First-principles data

a shorted capacitor of polar (Pca21) Hf0.5Zr0.5O2 (111) between Ru(0001) electrodes (6 cation planes thick, ordered alloy, hcp Ru strained to fit the film, abrupt single-domain model, polarization counted from cubic fluorite, polarized from bottom to top, with one added O atom just under cation plane 2 from the bottom (by its place in the cubic fluorite), one per 45 Å², neutral cell, planes counted from the interface that the polarization points away from) was studied in r2SCAN+rVV10 (remark: not checked against measurements; the defect is spread over several sites), where its mean cation Bader charge in cation plane 1 equals 2.61 e, its mean cation Bader charge in cation plane 2 equals 2.67 e, its mean cation Bader charge in cation plane 3 equals 2.67 e, its mean cation Bader charge in cation plane 4 equals 2.67 e, its mean cation Bader charge in cation plane 5 equals 2.67 e and its mean cation Bader charge in cation plane 6 equals 2.53 e.
a short-circuited Cu(111)/wurtzite GaN(0001)/Cu(111) capacitor (8 cation planes thick, fcc Cu strained to fit the film, abrupt single-domain model, planes counted from the interface that the polarization points away from) was studied in r2SCAN+rVV10 (remark: not checked against measurements), where its mean cation Bader charge in cation plane 1 equals 1.59 e, its mean cation Bader charge in cation plane 2 equals 1.62 e, its mean cation Bader charge in cation plane 3 equals 1.62 e, its mean cation Bader charge in cation plane 4 equals 1.62 e, its mean cation Bader charge in cation plane 5 equals 1.62 e and its mean cation Bader charge in cation plane 6 equals 1.62 e.
an orthorhombic (Pca2_1) Hf₀.₅Zr₀.₅O₂(001) ferroelectric capacitor with Mo(110) electrodes at zero bias (8 cation planes thick, ordered alloy, bcc Mo strained to fit the film, abrupt single-domain model, polarization counted from cubic fluorite, with 1/6 O added for each outermost cation at its top interface, polarized toward the top interface, planes counted from the interface that the polarization points away from) was studied in r2SCAN+rVV10 (remark: not checked against measurements), where its mean cation Bader charge in cation plane 1 equals 2.45 e, its mean cation Bader charge in cation plane 2 equals 2.67 e, its mean cation Bader charge in cation plane 3 equals 2.67 e, its mean cation Bader charge in cation plane 4 equals 2.67 e, its mean cation Bader charge in cation plane 5 equals 2.67 e and its mean cation Bader charge in cation plane 6 equals 2.67 e.
an MFM capacitor at 0 V (ferroelectric: tetragonal P4mm KNbO₃ (001), both electrodes: Pt (001)) (17 cation planes thick, ending in KO, fcc Pt strained to fit the film, abrupt single-domain model, planes counted from the interface that the polarization points away from) was studied in r2SCAN+rVV10 (remark: not checked against measurements), where its mean cation Bader charge in cation plane 1 equals 0.80 e, its mean cation Bader charge in cation plane 2 equals 2.84 e, its mean cation Bader charge in cation plane 3 equals 0.83 e, its mean cation Bader charge in cation plane 4 equals 2.86 e, its mean cation Bader charge in cation plane 5 equals 0.83 e and its mean cation Bader charge in cation plane 6 equals 2.86 e.
Within r2SCAN+rVV10, ferroelectric orthorhombic (Pca2_1) Hf₀.₅Zr₀.₅O₂(111) sandwiched between short-circuited Rh(111) electrodes (6 cation planes thick, ordered alloy, fcc Rh strained to fit the film, abrupt single-domain model, polarization counted from cubic fluorite, polarized from bottom to top, with one O vacancy just above cation plane 1 from the bottom (by its place in the cubic fluorite), on a site that is fourfold in the bulk, one per 45 Å², neutral cell, planes counted from the interface that the polarization points away from) (remark: not checked against measurements) is found to have a mean cation Bader charge in cation plane 1 of 2.52 e, a mean cation Bader charge in cation plane 2 of 2.66 e, a mean cation Bader charge in cation plane 3 of 2.67 e, a mean cation Bader charge in cation plane 4 of 2.67 e, a mean cation Bader charge in cation plane 5 of 2.67 e and a mean cation Bader charge in cation plane 6 of 2.53 e.
Within r2SCAN+rVV10, the NiSi₂(111)/Pca2_1-HfO₂(111)/NiSi₂(111) junction in short circuit with Si termination of both electrodes (6 cation planes thick, fluorite-type NiSi2 strained to fit the film, abrupt single-domain model, polarization counted from cubic fluorite, planes counted from the interface that the polarization points away from) (remark: not checked against measurements; the electrode is strained by up to 6.5%) is found to have a mean cation Bader charge in cation plane 1 of 2.58 e, a mean cation Bader charge in cation plane 2 of 2.66 e, a mean cation Bader charge in cation plane 3 of 2.66 e, a mean cation Bader charge in cation plane 4 of 2.66 e, a mean cation Bader charge in cation plane 5 of 2.66 e and a mean cation Bader charge in cation plane 6 of 2.51 e.
an MFM capacitor at 0 V (ferroelectric: tetragonal P4mm BaTiO₃ (001), both electrodes: Pt (001)) (17 cation planes thick, ending in TiO2, fcc Pt strained to fit the film, abrupt single-domain model, planes counted from the interface that the polarization points away from) was studied in r2SCAN+rVV10 (remark: not checked against measurements), where its mean cation Bader charge in cation plane 1 equals 2.17 e, its mean cation Bader charge in cation plane 2 equals 1.57 e, its mean cation Bader charge in cation plane 3 equals 2.29 e, its mean cation Bader charge in cation plane 4 equals 1.56 e, its mean cation Bader charge in cation plane 5 equals 2.30 e and its mean cation Bader charge in cation plane 6 equals 1.56 e.